First-principles data

We ran r2SCAN on TaRu2Zn [Fm-3m] (partner: sapphire(0001)) and found that its work of adhesion to sapphire(0001) by r2SCAN is 1.29 J/m² and its energy of the interface with sapphire(0001) by r2SCAN is 3.03 J/m².
We ran r2SCAN on Ti3Ta5C4 [Pmc21] (partner: sapphire(0001)) and found that its work of adhesion to sapphire(0001) by r2SCAN is 2.59 J/m² and its wetting ratio with sapphire(0001) by r2SCAN is 0.39.
When Ta₅Hf₃C₄ [#26] (partner: sapphire(0001), face: (1 0 2)) is calculated with r2SCAN, the work of adhesion to sapphire(0001) by r2SCAN is 2.71 J/m².
We ran r2SCAN on Co₂MoTa₃B₄ [#25] (partner: sapphire(0001)) and found that its work of adhesion to sapphire(0001) by r2SCAN is 3.00 J/m² and its wetting ratio with sapphire(0001) by r2SCAN is 0.36.
When Re₄YSi₂ [#65] (partner: sapphire(0001)) is calculated with r2SCAN, the work of adhesion to sapphire(0001) by r2SCAN is 1.64 J/m² and the wetting ratio with sapphire(0001) by r2SCAN is 0.47.
We ran r2SCAN on BeZr₆Ge₂ [#189] (partner: sapphire(0001)) and found that its work of adhesion to sapphire(0001) by r2SCAN is 1.85 J/m² and its wetting ratio with sapphire(0001) by r2SCAN is 0.52.
When FeSb₂ [#58] is calculated with r2SCAN, the work of adhesion to sapphire(0001) by r2SCAN is 0.33 J/m².